Computed values

| Compound | Symmetry | System | Functional | Remark | Result |
|---|---|---|---|---|---|
| (0001) zinc monoxide surface | P63mc | wurtzite structure, slab thickness 20.9 Å, 1×1 cell relaxed, cleavage across the 1.98 Å interplanar gap, Zn and O terminations, Zn-terminated side, O site 0.46 Å beneath the surface atom | r²SCAN | may depend on the slab's thickness | outward displacement from the bulk site 0.06 Å; lateral displacement from the bulk site 0.00 Å; Bader charge -1.28 e; shortest O-Zn distance 1.925 Å |
| (0 0 1) nickel monogermanide surface | Pnma | MnP prototype, axis order b < a < c, 17.4-Å slab, 1×1 relaxation cell, cleavage between planes spaced 1.00 Å, Ge termination on both surfaces, for the terminating Ge atom | r²SCAN | - | outward displacement from the bulk site -0.04 Å; lateral displacement from the bulk site 0.01 Å; Bader charge 0.17 e; shortest Ge-Ni distance 2.365 Å |
| (1 1 0) CuPd surface | Pm-3m | Cu site 2.08 Å under the highest surface atom, optimized 1×1 slab, 16.9 Å thick, cut between layers with spacing d = 2.11 Å, Cu + Pd termination at both top and bottom | r²SCAN | - | outward displacement from the bulk site 0.01 Å; lateral displacement from the bulk site 0.00 Å; Bader charge 0.28 e; shortest Cu-Pd distance 2.561 Å |
| cobalt metal | P63/mmc | [-12-10]-oriented step edge, as found on vicinal surfaces inclined toward (0001), on the (10-11) face, one-layer step derived from non-reconstructed vicinal (30-34), 14.5 Å terraces capped by a narrowly spaced plane pair, second most energetically favorable edge termination at the PBEsol level, its lowest-coordination site being Co with 7 nearest neighbors, results for the Co atom having 7 neighbors inside a 2.92 Å radius | GGA-PBEsol | - | outward displacement from the bulk site (normal to the vicinal surface) -0.13 Å; mean change in its bond lengths from the bulk -2.1 %; centre of its occupied d states (relative to the Fermi level) -1.97 eV; atomic magnetic moment 1.77 μB |
| (1 0 0) germanium(IV) oxide surface | P42/mnm | rutile-type, O atom 2.36 Å beneath the top atom of a 17.7 Å slab with two oxygen-terminated surfaces, cut across a 0.50 Å interlayer gap, geometry optimized in the 1×1 cell | r²SCAN | - | outward displacement from the bulk site -0.04 Å; lateral displacement from the bulk site 0.06 Å; Bader charge -1.30 e; shortest O-Ge distance 1.839 Å |
| titanium(III) nitride | Fm-3m | close-packed step with a square microfacet (A-step) on the Ti termination of the (111) surface, step one layer high on vicinal (113) (terraces 4.3 Å), unreconstructed, termination second lowest in PBEsol energy at midway chemical potentials, lowest-coordinated atom Ti with 3 neighbours, 0.33 more N atoms per period than bulk and terraces, Ti atom having 5 neighbours within 2.53 Å | GGA-PBEsol | - | outward displacement from the bulk site (normal to the vicinal surface) -0.03 Å; mean change in its bond lengths from the bulk -0.3 %; centre of its occupied d states (relative to the Fermi level) -3.12 eV |
| cobalt disilicide | - | [11-2]-oriented open step edge on the (111) face, fluorite type, unreconstructed, terraces terminated by a complete Si-Co-Si triple layer, single-layer step, from the vicinal (597) surface with 13.2 Å terraces, second-lowest-energy edge termination in PBEsol at mid-range chemical potentials, least-coordinated atom Si with 5 neighbours, stoichiometric, for the Co atom with 6 neighbours within 2.76 Å | GGA-PBEsol | - | outward displacement from the bulk site (normal to the vicinal surface) -0.02 Å; mean change in its bond lengths from the bulk -0.4 %; centre of its occupied d states (relative to the Fermi level) -1.96 eV |